Task: estimate the PBEsol + SOC result for NaCl-type scandium bismuthide.
Answer: high-energy cut-off of the phonon spectrum 27 meV

Q: What does r²SCAN give for BeCdSe2 (space group Pmc2_1) (remark: signs depend on the cell's orientation)?
A: The electronic contribution to the Pockels coefficient r33 is -2.14 pm/V, the electronic contribution to the Pockels coefficient r23 is 1.12 pm/V, the electronic contribution to the Pockels coefficient r42 is 1.13 pm/V, the electronic contribution to the Pockels coefficient r51 is 0.37 pm/V and the electronic contribution to the Pockels coefficient r13 is 0.39 pm/V.

Task: estimate the r2SCAN+U result for CoBiTeO6 (space group P-31c) (at T = 600 K).
Answer: lattice contribution to the thermal conductivity 4.1 W/mK, isotope-pure lattice thermal conductivity (LTC) 4.1 W/mK, lattice contribution to the thermal conductivity with 100 nm grains 3.4 W/mK, lattice thermal diffusivity 1.3 mm²/s, heat capacity at constant volume (C_v) 3.06 MJ/(m³ K) and heat-capacity-weighted anharmonic phonon linewidth as a percentage of frequency 2.0

Q: What does r2SCAN+U give for VSb2O5 (space group Pnma) (at T = 600 K)?
A: The frequency at 50% cumulative lattice thermal conductivity is 51 cm^-1 and the frequency at 90% cumulative lattice thermal conductivity is 355 cm^-1.